Computed values

[r2SCAN] NbWCrMn (F-43m): number of 3d electrons per manganese atom in filled states = 5.9, centre of gravity of the occupied Mn 3d states with respect to the Fermi energy = -2.23 eV
[r2SCAN] La2PtZn7 (P-4m2): number of 3d electrons per zinc atom in filled states = 10, centre of gravity of the occupied Zn 3d states with respect to the Fermi energy = -7.34 eV
[r2SCAN+rVV10] CaPbGeBr6 (P-31c): number of 4p electrons per bromine atom in filled states = 5.5, bromine 4p band centre (filled states only, valence band top at zero) = -2.40 eV
[r2SCAN] RuIr5 (P4/mmm): number of 4d electrons per ruthenium atom in filled states = 7.1, centre of gravity of the occupied Ru 4d states with respect to the Fermi energy = -3.34 eV, number of 5d electrons per iridium atom in filled states = 7.8, centre of gravity of the occupied Ir 5d states with respect to the Fermi energy = -3.97 eV
[r2SCAN+U] NiMnIO6 (C2/c): number of 3d electrons per nickel atom in filled states = 8.2, nickel 3d band centre (filled states only, valence band top at zero) = -3.05 eV, number of 3d electrons per manganese atom in filled states = 4.9, manganese 3d band centre (filled states only, valence band top at zero) = -3.90 eV, number of 5p electrons per iodine atom in filled states = 1.4, iodine 5p band centre (filled states only, valence band top at zero) = -7.41 eV
[r2SCAN] Rb3CuGe4 (Pmmn): number of 4p electrons per germanium atom in filled states = 3.0, germanium 4p band centre (filled states only, valence band top at zero) = -1.78 eV
[r2SCAN] C15 ZrZn2 (Fd-3m): number of 4d electrons per zirconium atom in filled states = 3.6, centre of gravity of the occupied Zr 4d states with respect to the Fermi energy = -1.63 eV, number of 3d electrons per zinc atom in filled states = 9.9, centre of gravity of the occupied Zn 3d states with respect to the Fermi energy = -7.41 eV
[r2SCAN+U] CaFe2NpO6 (P1): number of 3d electrons per iron atom in filled states = 6.1, iron 3d band centre (filled states only, valence band top at zero) = -3.70 eV, number of 6d electrons per neptunium atom in filled states = 1.7, neptunium 6d band centre (filled states only, valence band top at zero) = -5.05 eV, number of 5f electrons per neptunium atom in filled states = 3.6, neptunium 5f band centre (filled states only, valence band top at zero) = -2.76 eV
[r2SCAN] Zr7In (Fm-3m): number of 4d electrons per zirconium atom in filled states = 3.1, centre of gravity of the occupied Zr 4d states with respect to the Fermi energy = -1.32 eV, number of 5s electrons per indium atom in filled states = 1.1, centre of gravity of the occupied In 5s states with respect to the Fermi energy = -6.02 eV, number of 5p electrons per indium atom in filled states = 2.6, centre of gravity of the occupied In 5p states with respect to the Fermi energy = -2.03 eV
[r2SCAN+rVV10] NaNpPo2 (R-3m): number of 6d electrons per neptunium atom in filled states = 1.9, neptunium 6d band centre (filled states only, valence band top at zero) = -3.33 eV, number of 5f electrons per neptunium atom in filled states = 4.2, neptunium 5f band centre (filled states only, valence band top at zero) = -1.39 eV, number of 6p electrons per polonium atom in filled states = 4.6, polonium 6p band centre (filled states only, valence band top at zero) = -2.63 eV
[r2SCAN] ZrTaAl4 (F-43m): number of 4d electrons per zirconium atom in filled states = 3.3, centre of gravity of the occupied Zr 4d states with respect to the Fermi energy = -2.29 eV, number of 5d electrons per tantalum atom in filled states = 4.2, centre of gravity of the occupied Ta 5d states with respect to the Fermi energy = -2.14 eV, number of 3p electrons per aluminum atom in filled states = 2.3, centre of gravity of the occupied Al 3p states with respect to the Fermi energy = -4.43 eV
[r2SCAN] NdRhGe (Pnma): number of 4p electrons per germanium atom in filled states = 2.8, centre of gravity of the occupied Ge 4p states with respect to the Fermi energy = -3.04 eV
[r2SCAN+rVV10] Ag2SbSe2S (Cmc2_1): number of 4d electrons per silver atom in filled states = 9.7, centre of gravity of the occupied Ag 4d states with respect to the Fermi energy = -3.54 eV, number of 5s electrons per antimony atom in filled states = 1.8, centre of gravity of the occupied Sb 5s states with respect to the Fermi energy = -8.48 eV, number of 5p electrons per antimony atom in filled states = 2.5, number of 4p electrons per selenium atom in filled states = 4.6
[r2SCAN+rVV10] XeF4 (P2_1/c): number of 5p electrons per xenon atom in filled states = 3.3, xenon 5p band centre (filled states only, valence band top at zero) = -4.74 eV, number of 2p electrons per fluorine atom in filled states = 5.5, fluorine 2p band centre (filled states only, valence band top at zero) = -2.89 eV
[r2SCAN] HoWC2 (Pnma): number of 5d electrons per holmium atom in filled states = 2.1, number of 5d electrons per tungsten atom in filled states = 4.6, number of 2p electrons per carbon atom in filled states = 3.2, centre of gravity of the occupied C 2p states with respect to the Fermi energy = -3.68 eV
[r2SCAN+rVV10] K2GeTeS2 (C2/m): number of 3p electrons per potassium atom in filled states = 6.0, potassium 3p band centre (filled states only, valence band top at zero) = -13.49 eV, number of 4s electrons per germanium atom in filled states = 1.2, germanium 4s band centre (filled states only, valence band top at zero) = -9.73 eV, number of 4p electrons per germanium atom in filled states = 2.3, number of 5s electrons per tellurium atom in filled states = 1.8